Calculated properties

HSE gives the (110) surface of Sc3HfCu2 (space group P4/mmm) (4.5 Å film) an electron work function of 3.2 eV. optB88-vdW gives the (11-20) surface of TaW2MoP4 (space group P-6m2) (8.1-Å-thick slab) an electron work function of 4.8 eV. GGA-PBEsol predicts that the (110) surface of SrLa5In4 (space group P4/mmm) (8.3 Å film) has an electron work function of 3.1 eV. SCAN+rVV10 predicts that the (0 1 0) surface of HfZr2Rh3 (space group Immm) (8.7-Å-thick slab) has an electron work function of 4.3 eV. HSE12s predicts that a (001)-oriented film of ScVSb (roughly 13 angstroms thick, using the ordered phase's crystallographic axes) has an electron work function of 3.6 eV. GGA-PBEsol predicts that the (11-20) surface of ordered InP0.25As0.75 (space group R-3m) (9.9-Å-thick slab) has an electron work function of 4.6 eV. DFT-LDA gives the (1 1 0) surface of Mg4Ag5Bi (space group P4/mmm) (4.8-Å-thick slab) an electron work function of 3.8 eV. HSE gives the (1 0 0) surface of In8Al (space group I4/mmm) (10.1-Å-thick slab) an electron work function of 3.8 eV.